Ru2TiGe in Fm-3m, cubic / hybrid DFT (HSE06) / cell volume per atom 13.6 Å³ per atom
β-Na2S2 in P63/mmc / vdW-DF-cx / calculated band gap 1.26 eV
La4FeSb2S10 in Pbcm / B3LYP / calculated band gap 2.49 eV; vs experiment: La4FeSb2S10 (phase not stated): optical gap 1.0 eV
α-MoO3 / r2SCAN0 / heat of formation -1.95 eV per atom; vs experiment: formation enthalpy -180.3 kcal/mol (orthorhombic MoO3 type, 298 K)